First-principles data

Calculations on NbIr (Pnma, No. 62) with vdW-DF-cx yield an electronic DOS in a window of about ±0.4 eV centered on the Fermi energy of 0.740 states/eV per atom.